When PdGeF6 [P-31c] (at 600 K) is calculated with r²SCAN, the phonon thermal conductivity along the a axis is 2.8 W/(m·K), the lattice contribution to the b-axis thermal conductivity is 2.8 W/(m·K) and the κ_ph ∥ c is 3.4 W/(m·K). When Ca2Ru7O18 [P-1] is calculated with r²SCAN, the net spin moment is 0.0 μ_B/atom. When CdAl2S4 (I-4) is measured, the density is 3.06 g/cm³ (thiogallate). We ran r²SCAN on defect chalcopyrite CdAl2S4 and found that its energy above the convex hull is 0.0 meV atom⁻¹, its cohesive energy of the solid is 4.03 eV/atom and its density is 3.07 g/cm3. We ran r2SCAN+SOC on holes in cubic Mg6ZrS8 [Fm-3m] and found that its S at carrier concentration 1e+18 cm⁻³ and T = 300 K is 637 μV/K, its S at carrier concentration 1e+19 cm⁻³ and T = 300 K is 440 μV/K, its S at carrier concentration 1e+20 cm⁻³ and T = 300 K is 248 μV/K and its S at carrier concentration 1e+21 cm⁻³ and T = 300 K is 95 μV/K.